- CoPd5C2 in C2: MACE-MPA-0 (machine-learned potential) volume 12.9 Å³ per atom
- PrAuAl3 in I4mm: TM volume 19.9 Å³ per atom
- Pt9AuSn2 in P4/mmm, +3% (001) biaxial strain: r2SCAN volume 16.4 Å³ per atom
- ordered Hf0.5Ti0.5Te2 in P2/m: rVV10 volume 29.6 Å³ per atom